Hf<sub>2</sub>Mn<sub>3</sub>Ge in #194
functional: r2SCAN
heat of formation: -0.36 eV atom⁻¹

Ruddlesden–Popper Sr<sub>3</sub>Zr<sub>2</sub>O<sub>7</sub> in #36
functional: r2SCAN
heat of formation: -3.48 eV atom⁻¹

ZnSnBi<sub>2</sub> in #122
functional: r2SCAN+rVV10
heat of formation: 0.08 eV atom⁻¹

TlYW<sub>2</sub>O<sub>8</sub> in #15
functional: r2SCAN
heat of formation: -2.59 eV atom⁻¹